Q: What does HSE06 give for wurtzite AlN with Be on 16.7% of the cation sites and Si on 16.7% of the cation sites (stress-free, one quasi-random Al32Be8Si8N48 cell)?
A: The longitudinal sound speed along c at open circuit is 11.15 km/s.

Q: What does LC-ωPBE-D3(BJ)/SMD//B3LYP-D4 give for the aqueous cleavage of the Si-Si bond of SiH3-SiH3 (a cluster model of silicon) by water (direct pathway with no adduct intermediate, in pure water, 3 extra water molecules treated explicitly) (remark: this method missed its lab check; the change with temperature is unreliable)?
A: The log10 of the Eyring rate per bond in s⁻¹ (80 °C, in pure water) is -9.3 and the log10 of the Eyring rate per bond in s⁻¹ (160 °C, in pure water) is -6.5.